Relaxed structures from a DFT study of Ti on Hf's site in a stack of monoclinic HfO2(010) between Mo(110) electrodes

They can include metastable forms and reference structures, such as a clean host or a free molecule. Learned potentials proposed many of the starting structures, and made any amorphous part.

A periodic cell (Hf55Mo75O112Ti), relaxed in r2SCAN:
243
Lattice="10.59 0 0 -1.6816 10.0883 0 0.6864 0.2743 29.7696" pbc="T T T"
Mo 3.661 1.606 0.003
Mo 1.241 3.592 0.03
Mo 6.806 7.618 0.023
Mo 9.138 2.892 0.066
Mo 1.396 6.315 0.121
Mo 1.689 8.897 0.073
Mo 8.999 0.204 0.172
Mo 6.681 5.007 0.162
Mo 4.955 0.583 2.143
Mo 7.608 1.233 2.178
Mo -0.205 1.917 2.244
Mo 2.459 2.593 2.204
Mo 5.164 3.262 2.16
Mo 7.911 3.956 2.189
Mo -0.034 4.598 2.207
Mo 2.732 5.292 2.157
Mo 5.399 5.937 2.188
Mo 8.154 6.676 2.212
Mo 0.252 7.26 2.207
Mo 3.016 7.983 2.16
Mo 5.699 8.647 2.175
Mo 8.441 9.338 2.211
Mo 0.542 9.991 2.187
Mo 8.858 0.236 4.423
Mo 0.988 0.91 4.409
Mo 3.7 1.592 4.385
Mo 6.411 2.264 4.386
Mo 9.111 2.928 4.419
Mo 1.246 3.603 4.398
Mo 3.95 4.278 4.383
Mo 6.657 4.957 4.411
Mo 9.373 5.611 4.438
Mo 1.489 6.273 4.386
Mo 4.213 6.966 4.388
Mo 6.932 7.637 4.392
Mo -0.955 8.314 4.444
Mo 1.763 8.981 4.37
Mo 4.464 9.656 4.405
Mo 2.957 7.949 6.541
Mo 4.941 0.555 6.597
Mo 7.648 1.254 6.599
Mo 10.352 1.904 6.63
Mo 2.514 2.603 6.59
Mo 5.194 3.268 6.614
Mo 0.011 4.614 6.625
Mo 2.71 5.282 6.587
Mo 5.458 5.976 6.62
Mo 0.286 7.321 6.614
Mo 5.685 8.644 6.645
Mo 0.549 10.021 6.625
Mo 7.887 3.935 6.65
Mo 8.117 6.614 6.696
Mo 8.404 9.313 6.654
Mo 1.133 0.889 8.737
Mo 9.163 2.846 8.732
Mo 4.019 7.04 8.653
Mo 1.783 8.969 8.729
Mo 8.77 0.198 8.805
Mo 6.335 2.255 8.755
Mo 1.38 3.521 8.762
Mo 3.916 4.36 8.8
Mo 9.497 5.601 8.761
Mo -0.958 8.304 8.809
Mo 4.525 9.71 8.784
Mo 3.824 1.699 8.912
Mo 6.435 5.036 8.899
Mo 1.397 6.176 8.939
Mo 7.016 7.635 8.93
O 3.477 8.55 10.272
O 0.381 9.252 10.344
O 6.697 3.476 10.423
O 9.353 4.202 10.364
O 9.037 1.478 10.525
O 6.716 6.269 10.67
O 3.623 1.541 10.89
O 1.471 6.466 10.972
Hf 0.007 2.66 11.298
Hf 5.033 7.432 11.26
Ti 5.222 2.533 11.42
Hf -0.294 7.415 11.392
Hf 2.68 4.908 11.612
Hf 7.87 4.733 11.73
Hf 2.131 9.794 11.704
Hf 7.456 9.91 11.777
O 5.54 0.812 12.278
O 0.262 0.853 12.272
O 4.422 5.876 12.315
O 9.646 5.85 12.419
O 1.342 3.548 12.624
O 6.04 8.54 12.659
O 3.988 3.471 12.783
O 0.757 8.497 12.816
O 8.675 8.484 12.778
O 9.264 3.412 12.851
O 6.591 3.456 12.863
O 3.369 8.469 12.921
O 8.143 0.845 13.228
O 2.89 0.797 13.281
O 7.142 5.883 13.267
O 1.963 5.828 13.387
Hf 0.147 4.873 13.891
Hf 5.386 4.853 13.881
Hf -0.55 9.872 13.858
Hf 4.7 9.869 13.858
Hf 2.771 2.571 14.276
Hf 8.028 2.592 14.326
Hf 2.023 7.62 14.336
Hf 7.291 7.616 14.303
O 6.29 1.522 14.944
O 0.996 1.559 14.875
O 0.15 6.621 14.933
O 5.433 6.642 14.91
O 4.169 3.971 15.343
O 8.7 9.02 15.321
O 1.526 3.958 15.422
O 9.473 3.985 15.354
O 0.749 9.021 15.445
O 3.411 9.037 15.399
O 6.063 9.015 15.392
O 6.805 3.987 15.464
O 3.644 1.57 15.844
O 8.953 1.557 15.837
O 8.112 6.596 15.839
O 2.819 6.606 15.91
Hf 0.132 2.587 16.45
Hf 5.418 2.584 16.474
Hf -0.691 7.639 16.474
Hf 4.605 7.627 16.485
Hf 2.837 4.829 16.909
Hf 8.133 4.836 16.909
Hf 2.025 9.889 16.907
Hf 7.318 9.889 16.886
O 10.774 0.827 17.506
O 4.629 5.858 17.53
O 9.911 5.877 17.534
O 5.459 0.846 17.554
O 1.423 3.45 17.938
O 5.888 8.501 17.935
O 6.719 3.444 17.958
O 9.37 3.445 18.01
O 4.072 3.451 18.036
O 0.598 8.494 17.95
O 8.53 8.496 18.011
O 3.243 8.501 18.053
O 2.823 0.831 18.443
O 8.113 0.824 18.425
O 7.262 5.877 18.434
O 1.984 5.868 18.454
Hf 0.205 4.846 19.058
Hf 5.498 4.842 19.07
Hf -0.63 9.89 19.053
Hf 4.661 9.885 19.069
Hf 2.787 2.584 19.506
Hf 8.089 2.583 19.489
Hf 1.947 7.627 19.508
Hf 7.239 7.629 19.492
O 6.325 1.544 20.145
O 1.022 1.555 20.11
O 0.175 6.602 20.122
O 5.464 6.6 20.131
O 9.507 3.98 20.515
O 8.664 9.014 20.51
O 1.572 3.982 20.626
O 4.219 3.978 20.558
O 6.865 3.976 20.621
O 0.719 9.021 20.626
O 3.372 9.02 20.557
O 6.014 9.009 20.631
O 8.98 1.547 21.004
O 8.112 6.592 21.024
O 3.665 1.563 21.051
O 2.818 6.595 21.059
Hf 0.156 2.601 21.647
Hf -0.714 7.637 21.649
Hf 5.454 2.591 21.661
Hf 4.588 7.617 21.68
Hf 2.877 4.845 22.117
Hf 8.154 4.838 22.088
Hf 2.01 9.881 22.093
Hf 7.3 9.886 22.069
O 5.465 0.84 22.73
O 10.774 0.819 22.675
O 4.657 5.859 22.737
O 9.935 5.861 22.685
O 6.763 3.441 23.13
O 9.397 3.425 23.135
O 1.48 3.473 23.131
O 0.556 8.513 23.14
O 3.202 8.495 23.235
O 5.84 8.488 23.171
O 8.492 8.478 23.168
O 4.123 3.457 23.26
O 8.111 0.789 23.61
O 2.891 0.787 23.685
O 2.031 5.89 23.69
O 7.3 5.874 23.671
Hf 0.221 4.877 24.227
Hf -0.699 9.901 24.239
Hf 5.546 4.826 24.293
Hf 4.6 9.899 24.261
Hf 2.859 2.564 24.684
Hf 8.179 2.555 24.652
Hf 1.86 7.663 24.709
Hf 7.194 7.658 24.683
O 1.086 1.601 25.168
O 0.098 6.645 25.245
O 6.424 1.502 25.362
O 5.416 6.591 25.352
O 9.538 4 25.571
O 8.532 9.067 25.641
O 6.947 3.889 25.782
O 4.322 4.033 25.836
O 3.242 9.059 25.771
O 1.631 3.933 25.9
O 0.571 8.986 25.873
O 5.884 8.986 25.89
O 9.253 1.492 26.093
O 3.889 1.673 26.245
O 2.698 6.654 26.334
O 8.001 6.685 26.307
Hf 4.457 7.661 26.802
Hf 0.353 2.562 26.892
Hf 9.741 7.689 26.868
Hf 5.703 2.564 26.989
Hf 8.304 4.83 27.159
Hf 2.976 4.854 27.199
Hf 1.57 10.145 27.237
Hf 7.005 10.058 27.219
O 1.512 1.026 27.609
O 10.05 5.832 27.633
O 7.214 1.319 27.918
O 9.356 3.263 27.928
O 4.55 5.991 28.057
O 6.664 4.097 28.291
O 8.524 9.059 28.308
O 4.963 0.337 28.394
Mo 1.717 1.288 29.643
Mo 10.065 6.016 29.627
Mo 5.045 9.984 29.563
Mo 4.574 4.484 29.671
Mo 4.993 7.293 29.716
Mo -0.282 8.576 29.708
Mo 7.18 2.492 29.758

A periodic cell (Hf55Mo75O112Ti), relaxed in r2SCAN:
243
Lattice="10.59 0 0 -1.6816 10.0883 0 0.6864 0.2743 29.7696" pbc="T T T"
Mo 3.67 1.606 0.006
Mo 1.249 3.598 0.038
Mo 6.814 7.626 0.023
Mo 9.148 2.894 0.066
Mo 1.415 6.316 0.119
Mo 1.704 8.902 0.073
Mo 9.008 0.209 0.169
Mo 6.691 5.013 0.168
Mo 4.97 0.588 2.149
Mo 7.623 1.238 2.183
Mo -0.191 1.92 2.248
Mo 2.477 2.597 2.21
Mo 5.178 3.263 2.158
Mo 7.928 3.963 2.186
Mo -0.016 4.599 2.205
Mo 2.745 5.298 2.157
Mo 5.412 5.94 2.188
Mo 8.176 6.681 2.211
Mo 0.271 7.265 2.208
Mo 3.034 7.991 2.163
Mo 5.715 8.65 2.174
Mo 8.46 9.345 2.21
Mo 0.559 9.996 2.19
Mo 8.873 0.236 4.418
Mo 1.01 0.913 4.418
Mo 3.715 1.596 4.395
Mo 6.428 2.269 4.388
Mo 9.13 2.928 4.418
Mo 1.264 3.607 4.396
Mo 3.966 4.28 4.391
Mo 6.671 4.956 4.402
Mo 9.393 5.618 4.431
Mo 1.506 6.283 4.385
Mo 4.226 6.972 4.386
Mo 6.951 7.645 4.391
Mo -0.931 8.324 4.444
Mo 1.779 8.987 4.378
Mo 4.481 9.663 4.415
Mo 4.951 0.559 6.61
Mo 7.668 1.257 6.606
Mo 10.358 1.899 6.615
Mo 2.519 2.601 6.613
Mo 5.202 3.266 6.622
Mo 7.904 3.941 6.637
Mo 0.028 4.609 6.62
Mo 2.729 5.287 6.586
Mo 5.484 5.992 6.606
Mo 0.31 7.323 6.621
Mo 2.966 7.967 6.561
Mo 5.704 8.647 6.644
Mo 8.141 6.617 6.666
Mo 8.43 9.323 6.652
Mo 0.568 10.034 6.655
Mo 6.36 2.236 8.736
Mo 9.184 2.851 8.744
Mo 1.31 3.507 8.707
Mo 3.981 4.424 8.731
Mo 4.035 7.049 8.652
Mo 8.807 0.194 8.793
Mo 1.199 0.861 8.814
Mo 6.535 5.031 8.835
Mo 9.502 5.588 8.76
Mo -0.954 8.275 8.797
Mo 1.827 9.05 8.805
Mo 4.528 9.713 8.791
Mo 1.414 6.17 8.934
Mo 7.045 7.645 8.905
Mo 3.818 1.694 9.009
O 3.527 8.523 10.287
O 6.657 3.501 10.429
O 9.359 4.204 10.392
O 0.292 9.242 10.351
O 9.013 1.486 10.512
O 3.767 3.346 10.503
O 6.768 6.266 10.645
O 1.483 6.448 10.972
Hf 5.083 7.378 11.229
Hf -0.008 2.653 11.288
Hf -0.277 7.379 11.372
Ti 5.26 2.602 11.47
Hf 2.683 4.863 11.605
Hf 7.871 4.744 11.736
Hf 2.113 9.781 11.697
Hf 7.407 9.913 11.772
O 0.18 0.863 12.306
O 5.392 0.862 12.304
O 4.445 5.809 12.258
O 9.632 5.855 12.439
O 1.343 3.536 12.608
O 5.99 8.545 12.655
O 0.728 8.489 12.812
O 8.626 8.493 12.777
O 4.04 3.44 12.946
O 9.269 3.411 12.868
O 6.611 3.461 12.871
O 3.306 8.5 12.916
O 2.799 0.869 13.096
O 8.06 0.862 13.188
O 7.113 5.897 13.261
O 1.97 5.812 13.383
Hf -0.584 9.864 13.825
Hf 5.383 4.839 13.923
Hf 0.146 4.86 13.889
Hf 4.655 9.877 13.852
Hf 2.759 2.563 14.302
Hf 8.023 2.589 14.328
Hf 2 7.603 14.337
Hf 7.265 7.626 14.299
O 0.999 1.528 14.893
O 0.143 6.611 14.935
O 5.397 6.649 14.904
O 6.281 1.522 14.955
O 8.681 9.018 15.315
O 1.52 3.944 15.416
O 4.164 3.984 15.419
O 9.468 3.983 15.361
O 0.735 9.028 15.422
O 3.393 9.03 15.398
O 6.037 9.025 15.382
O 6.799 3.986 15.461
O 3.652 1.537 15.807
O 8.951 1.544 15.821
O 8.094 6.596 15.832
O 2.796 6.605 15.922
Hf 0.122 2.577 16.449
Hf 5.409 2.581 16.487
Hf -0.708 7.641 16.464
Hf 4.585 7.628 16.49
Hf 2.828 4.827 16.921
Hf 8.127 4.841 16.912
Hf 2.007 9.876 16.908
Hf 7.301 9.884 16.886
O 10.748 0.827 17.516
O 4.61 5.866 17.547
O 9.896 5.881 17.534
O 5.432 0.843 17.564
O 1.41 3.451 17.935
O 0.583 8.493 17.94
O 5.874 8.502 17.933
O 6.708 3.447 17.957
O 9.358 3.444 18.01
O 8.515 8.494 18.007
O 4.061 3.444 18.053
O 3.227 8.5 18.055
O 2.801 0.836 18.427
O 8.092 0.829 18.415
O 7.249 5.878 18.435
O 1.969 5.868 18.466
Hf 0.193 4.848 19.059
Hf 5.486 4.843 19.077
Hf -0.644 9.889 19.051
Hf 4.648 9.886 19.073
Hf 2.775 2.581 19.513
Hf 8.079 2.583 19.49
Hf 1.935 7.625 19.515
Hf 7.228 7.629 19.495
O 6.317 1.545 20.148
O 1.012 1.552 20.114
O 0.16 6.604 20.123
O 5.456 6.601 20.138
O 9.497 3.981 20.516
O 8.653 9.015 20.509
O 1.562 3.981 20.626
O 4.209 3.981 20.568
O 6.857 3.977 20.622
O 0.709 9.024 20.624
O 3.363 9.02 20.559
O 6.004 9.012 20.631
O 8.972 1.547 21.001
O 3.659 1.561 21.048
O 8.102 6.593 21.026
O 2.807 6.598 21.064
Hf 0.146 2.603 21.649
Hf 5.446 2.593 21.666
Hf -0.725 7.639 21.652
Hf 4.579 7.619 21.685
Hf 2.868 4.846 22.121
Hf 8.145 4.84 22.091
Hf 2.001 9.881 22.096
Hf 7.291 9.887 22.071
O 5.456 0.842 22.733
O 10.764 0.822 22.677
O 4.647 5.862 22.743
O 9.926 5.864 22.687
O 6.754 3.445 23.133
O 9.388 3.427 23.136
O 1.471 3.476 23.133
O 0.549 8.516 23.14
O 3.195 8.498 23.237
O 5.833 8.492 23.172
O 8.484 8.48 23.168
O 4.115 3.459 23.262
O 8.103 0.793 23.61
O 2.883 0.791 23.683
O 2.024 5.891 23.693
O 7.293 5.876 23.674
Hf 0.213 4.88 24.229
Hf -0.704 9.905 24.24
Hf 5.539 4.829 24.297
Hf 4.594 9.903 24.264
Hf 2.854 2.566 24.689
Hf 8.173 2.558 24.657
Hf 1.855 7.664 24.712
Hf 7.188 7.66 24.686
O 1.081 1.603 25.17
O 0.092 6.65 25.244
O 6.42 1.505 25.364
O 5.412 6.594 25.355
O 9.531 4.006 25.573
O 8.527 9.071 25.642
O 6.941 3.892 25.791
O 4.316 4.035 25.838
O 3.236 9.064 25.774
O 1.626 3.934 25.904
O 0.568 8.99 25.874
O 5.88 8.99 25.89
O 9.249 1.496 26.094
O 3.888 1.674 26.244
O 2.695 6.657 26.335
O 7.996 6.69 26.31
Hf 4.453 7.667 26.806
Hf 0.35 2.563 26.895
Hf 9.739 7.694 26.868
Hf 5.699 2.563 26.995
Hf 8.298 4.837 27.164
Hf 2.973 4.857 27.203
Hf 1.574 10.144 27.24
Hf 7.005 10.058 27.221
O 1.52 1.034 27.611
O 10.048 5.837 27.631
O 7.221 1.329 27.918
O 9.355 3.273 27.931
O 4.546 5.997 28.06
O 6.653 4.105 28.304
O 8.534 9.066 28.308
O 4.972 0.348 28.392
Mo 1.727 1.291 29.643
Mo 10.085 6.026 29.622
Mo 5.058 9.992 29.562
Mo 4.596 4.481 29.661
Mo 5.007 7.297 29.716
Mo -0.267 8.582 29.705
Mo 7.199 2.494 29.76

A periodic cell (Hf55Mo75O112Ti), relaxed in r2SCAN:
243
Lattice="10.59 0 0 -1.6816 10.0883 0 0.6864 0.2743 29.7696" pbc="T T T"
Mo 3.661 1.613 0.009
Mo 1.237 3.6 0.035
Mo 6.797 7.623 0.025
Mo 9.134 2.892 0.068
Mo 1.388 6.32 0.123
Mo 1.685 8.903 0.076
Mo 8.992 0.209 0.175
Mo 6.669 5.014 0.163
Mo 4.946 0.59 2.153
Mo 7.596 1.237 2.18
Mo -0.212 1.924 2.248
Mo 2.457 2.596 2.211
Mo 5.155 3.268 2.165
Mo 7.905 3.961 2.191
Mo -0.04 4.601 2.211
Mo 2.724 5.296 2.168
Mo 5.388 5.94 2.192
Mo 8.147 6.677 2.218
Mo 0.247 7.267 2.211
Mo 3.008 7.988 2.163
Mo 5.689 8.65 2.178
Mo 8.433 9.342 2.216
Mo 0.535 9.995 2.189
Mo 8.846 0.243 4.423
Mo 0.984 0.914 4.409
Mo 3.691 1.592 4.393
Mo 6.399 2.273 4.392
Mo 9.093 2.937 4.415
Mo 1.241 3.608 4.405
Mo 3.944 4.281 4.403
Mo 6.642 4.957 4.419
Mo 9.365 5.618 4.437
Mo 1.485 6.278 4.396
Mo 4.204 6.97 4.399
Mo 6.914 7.637 4.386
Mo -0.958 8.321 4.444
Mo 1.762 8.983 4.377
Mo 4.454 9.659 4.416
Mo 4.936 0.575 6.622
Mo 7.634 1.26 6.605
Mo 10.344 1.917 6.62
Mo 2.503 2.61 6.619
Mo 5.169 3.26 6.646
Mo 0.007 4.626 6.634
Mo 2.707 5.29 6.595
Mo 5.455 5.984 6.626
Mo 0.283 7.33 6.619
Mo 2.943 7.962 6.569
Mo 5.666 8.647 6.645
Mo 8.37 9.297 6.612
Mo 0.545 10.022 6.644
Mo 7.877 3.942 6.652
Mo 8.116 6.618 6.686
Mo 0.962 0.864 8.655
Mo 9.149 2.862 8.742
Mo 4.017 7.034 8.668
Mo 8.774 0.203 8.792
Mo 6.327 2.243 8.755
Mo 1.433 3.548 8.754
Mo 4.002 4.388 8.842
Mo 9.517 5.606 8.757
Mo -0.943 8.307 8.814
Mo 1.795 9.08 8.765
Mo 4.492 9.725 8.798
Mo 6.474 5.005 8.909
Mo 1.418 6.174 8.943
Mo 7.042 7.647 8.903
Mo 3.709 1.744 9.071
O 1.795 1.984 10.195
O 3.562 8.506 10.302
O 6.783 3.458 10.438
O 9.416 4.21 10.373
O 0.478 9.113 10.415
O 9.04 1.475 10.526
O 6.818 6.231 10.642
O 1.466 6.434 10.977
Hf 0.087 2.606 11.249
Hf 5.152 7.377 11.2
Ti 5.307 2.584 11.377
Hf -0.289 7.394 11.411
Hf 2.747 4.938 11.624
Hf 2.124 9.776 11.709
Hf 7.948 4.706 11.772
Hf 7.422 9.912 11.78
O 0.184 0.845 12.342
O 5.426 0.887 12.27
O 4.451 5.907 12.339
O 9.658 5.833 12.468
O 1.376 3.581 12.585
O 5.999 8.547 12.66
O 4.029 3.464 12.753
O 8.645 8.474 12.777
O 9.317 3.37 12.858
O 6.644 3.475 12.889
O 0.724 8.485 12.862
O 3.292 8.546 12.939
O 2.824 0.866 13.103
O 8.077 0.859 13.194
O 7.142 5.908 13.244
O 1.998 5.841 13.395
Hf -0.569 9.865 13.842
Hf 4.668 9.892 13.843
Hf 0.186 4.854 13.892
Hf 5.416 4.857 13.885
Hf 2.791 2.574 14.25
Hf 8.053 2.59 14.325
Hf 7.284 7.625 14.305
Hf 2.014 7.624 14.357
O 6.303 1.526 14.949
O 1.042 1.55 14.884
O 5.45 6.635 14.928
O 0.176 6.606 14.957
O 4.183 3.971 15.333
O 8.699 9.021 15.317
O 1.556 3.947 15.406
O 9.496 3.984 15.357
O 0.75 9.039 15.445
O 3.416 9.035 15.408
O 6.053 9.03 15.38
O 6.825 3.988 15.467
O 3.674 1.547 15.784
O 8.981 1.543 15.817
O 8.124 6.596 15.83
O 2.831 6.608 15.921
Hf 0.151 2.579 16.442
Hf 5.428 2.589 16.468
Hf -0.687 7.639 16.47
Hf 4.611 7.631 16.486
Hf 2.849 4.831 16.908
Hf 8.146 4.84 16.909
Hf 2.03 9.893 16.906
Hf 7.319 9.888 16.884
O 10.772 0.828 17.509
O 4.633 5.858 17.535
O 9.912 5.885 17.542
O 5.454 0.856 17.558
O 1.429 3.454 17.929
O 0.602 8.495 17.949
O 5.892 8.504 17.933
O 4.076 3.447 18.027
O 6.725 3.446 17.957
O 9.378 3.444 18.007
O 8.532 8.498 18.008
O 3.246 8.508 18.055
O 2.819 0.843 18.425
O 8.111 0.831 18.414
O 7.266 5.88 18.431
O 1.989 5.868 18.453
Hf -0.627 9.891 19.05
Hf 0.21 4.848 19.056
Hf 5.504 4.843 19.069
Hf 4.663 9.89 19.067
Hf 2.791 2.587 19.504
Hf 8.095 2.586 19.485
Hf 1.951 7.628 19.507
Hf 7.244 7.631 19.491
O 6.332 1.546 20.146
O 1.029 1.556 20.11
O 0.181 6.602 20.124
O 5.47 6.601 20.132
O 9.512 3.982 20.514
O 8.668 9.016 20.508
O 1.577 3.982 20.623
O 4.223 3.98 20.554
O 6.871 3.978 20.62
O 0.724 9.025 20.623
O 3.376 9.023 20.557
O 6.018 9.013 20.628
O 8.986 1.548 20.998
O 3.671 1.563 21.043
O 8.117 6.593 21.022
O 2.823 6.598 21.058
Hf 0.159 2.603 21.645
Hf -0.711 7.639 21.648
Hf 5.458 2.594 21.659
Hf 4.591 7.62 21.678
Hf 2.879 4.849 22.117
Hf 8.157 4.84 22.088
Hf 2.013 9.883 22.092
Hf 7.303 9.889 22.068
O 5.466 0.844 22.731
O 10.775 0.823 22.675
O 4.658 5.862 22.737
O 9.937 5.865 22.686
O 6.764 3.444 23.129
O 9.399 3.427 23.133
O 1.482 3.476 23.13
O 0.558 8.516 23.139
O 3.204 8.498 23.234
O 5.842 8.492 23.17
O 8.494 8.481 23.166
O 4.124 3.46 23.258
O 8.112 0.793 23.607
O 2.892 0.792 23.682
O 2.032 5.893 23.688
O 7.301 5.877 23.67
Hf 0.222 4.88 24.227
Hf -0.697 9.904 24.238
Hf 5.547 4.829 24.292
Hf 4.602 9.903 24.261
Hf 2.86 2.567 24.683
Hf 8.18 2.559 24.652
Hf 1.861 7.666 24.708
Hf 7.195 7.661 24.682
O 1.088 1.603 25.169
O 0.1 6.648 25.246
O 6.426 1.505 25.363
O 5.417 6.593 25.352
O 9.538 4.004 25.571
O 8.534 9.07 25.639
O 6.946 3.892 25.782
O 4.321 4.036 25.836
O 3.244 9.062 25.77
O 1.631 3.936 25.899
O 0.573 8.99 25.873
O 5.886 8.989 25.889
O 9.253 1.496 26.094
O 3.89 1.675 26.246
O 2.699 6.656 26.332
O 8.001 6.689 26.305
Hf 4.458 7.664 26.8
Hf 0.353 2.567 26.892
Hf 9.74 7.693 26.866
Hf 5.703 2.566 26.992
Hf 8.302 4.834 27.161
Hf 2.975 4.857 27.199
Hf 1.567 10.149 27.241
Hf 7.003 10.062 27.22
O 1.513 1.033 27.613
O 10.047 5.838 27.637
O 7.214 1.323 27.92
O 9.357 3.269 27.929
O 4.545 5.997 28.061
O 6.662 4.102 28.289
O 8.52 9.06 28.308
O 4.961 0.345 28.397
Mo 10.059 6.023 29.63
Mo 5.04 9.985 29.56
Mo 1.712 1.291 29.65
Mo 4.564 4.491 29.678
Mo 4.984 7.298 29.719
Mo -0.293 8.581 29.711
Mo 7.173 2.495 29.765
